With GLLB-SC, we obtain for Ti₂Ge₃C₅ in P3m1 a hole conductivity effective mass (directional harmonic mean) of 0.498 mₑ. Calculations on LuAgOSe in P4/nmm with PBEsol (remark: doubtful) yield a hole conductivity effective mass (directional harmonic mean) of 0.333 mₑ. With r2SCAN, we obtain for Sr₄OSe₃ in P4/mmm a hole conductivity effective mass (directional harmonic mean) of 0.539 mₑ. Calculations on Sb₄O₇ in P1̄ with LDA yield a hole conductivity effective mass (directional harmonic mean) of 1.533 mₑ. Calculations on ordered Mg₀.₇₅Cd₀.₂₅O in P3m1 with r2SCAN yield a hole conductivity effective mass (directional harmonic mean) of 1.283 mₑ. With WC, we obtain for Cs3AuI2 in I4/mmm a hole conductivity effective mass (directional harmonic mean) of 1.385 mₑ. Calculations on ordered AlP₀.₅As₀.₅ in R3m with TM yield a hole conductivity effective mass (directional harmonic mean) of 0.313 mₑ. Calculations on K₂TaBiO₆ in Fm3̄m with r2SCAN (remark: doubtful) yield a hole conductivity effective mass (directional harmonic mean) of 1.426 mₑ. With PBEsol, we obtain for Cs2LiInF6 in P-3m1 (remark: doubtful) a hole conductivity effective mass (directional harmonic mean) of 4.532 mₑ. With PBEsol, we obtain for ZrOsIrAl in F-43m a hole conductivity effective mass (directional harmonic mean) of 0.133 mₑ, a Voigt–Reuss–Hill shear modulus of 120.1 GPa, an E_Hill of 308.3 GPa, a stiffness matrix element C11 of 393.4 GPa and a stiffness matrix element C12 of 159.7 GPa. Calculations on HfSn₃SSe₇ in P3m1 with r2SCAN+D3(BJ) yield a hole conductivity effective mass (directional harmonic mean) of 0.310 mₑ. Calculations on GaNbO₄ (gallium orthoniobate) in Pnc2 with r2SCAN+D3(BJ)-ATM (remark: doubtful) yield a hole conductivity effective mass (directional harmonic mean) of 2.118 mₑ. With PBEsol, we obtain for ordered Sc₀.₂₅Ga₀.₂₅Al₀.₅N in Cmmm a hole conductivity effective mass (directional harmonic mean) of 0.593 mₑ, a Voigt–Reuss–Hill shear modulus of 156.9 GPa, an E_Hill of 386.2 GPa, a Poisson's ratio ν_H in the Hill approximation of 0.231 and a longitudinal wave velocity of the polycrystalline aggregate of 9.484 km/s. Calculations on MgY₂ZrN₄ in I4̄2m with PBEsol yield a hole conductivity effective mass (directional harmonic mean) of 1.401 mₑ, a Voigt–Reuss–Hill shear modulus of 36.52 GPa, an E_Hill of 99.38 GPa, a stiffness matrix element C11 of 147.3 GPa and a stiffness matrix element C12 of 101.8 GPa. Calculations on NdHI2 in P63/mmc with rVV10 yield a hole conductivity effective mass (directional harmonic mean) of 3.726 mₑ and a max. atomic spin moment m_s of 2.921 μ_B. With PBEsol+D3(BJ), we obtain for KAuCl₂ in R3̄m (remark: doubtful: it relaxed to a cell whose proportions differ from the given one's by over 8%) a hole conductivity effective mass (directional harmonic mean) of 1.826 mₑ, a stiffness matrix element C11 of 9.21 GPa, a stiffness matrix element C12 of 13.78 GPa, a stiffness matrix element C13 of 19.45 GPa and a stiffness matrix element C33 of 40.59 GPa. With SCAN+rVV10, we obtain for Al₆PAs₂Sb₃ in P3m1 a hole conductivity effective mass (directional harmonic mean) of 0.280 mₑ. Calculations on ZnCrO₄ (zinc chromate(VI)) in P2/c with PBEsol yield a hole conductivity effective mass (directional harmonic mean) of 0.988 mₑ. With r2SCAN+rVV10, we obtain for LiMn₂IO₆ in R3 a hole conductivity effective mass (directional harmonic mean) of 1.474 mₑ and a max. atomic spin moment m_s of 4.048 μ_B. Calculations on Cd₃Zn₃S₂Se₄ in P3m1 with PBEsol yield a hole conductivity effective mass (directional harmonic mean) of 0.275 mₑ, a Voigt–Reuss–Hill shear modulus of 20.78 GPa, an E_Hill of 55.85 GPa, a stiffness matrix element C11 of 85.37 GPa and a stiffness matrix element C12 of 46.21 GPa. Calculations on K₄H₄Te₃S in P1 with rev-vdW-DF2 yield a hole conductivity effective mass (directional harmonic mean) of 1.240 mₑ. Calculations on BaSnF₄ (barium tin tetrafluoride) in P4/mmm with PBEsol yield a hole conductivity effective mass (directional harmonic mean) of 1.916 mₑ, a Voigt–Reuss–Hill shear modulus of 23.00 GPa, an E_Hill of 62.23 GPa, a stiffness matrix element C11 of 103.8 GPa and a stiffness matrix element C12 of 54.83 GPa. Calculations on KSnAs in R3m with LDA yield a hole conductivity effective mass (directional harmonic mean) of 0.279 mₑ. With r2SCAN+D3(BJ), we obtain for HfSe₂BrCl in P1 a hole conductivity effective mass (directional harmonic mean) of 1.836 mₑ, a highest phonon frequency at q = 0 for the cell used in the calculation of 319.7 cm-1 and a ΔE_mix vs. P1̄ HfSe₂Cl₂ and P1̄ HfSe₂Br₂ of 4.282 meV atom⁻¹.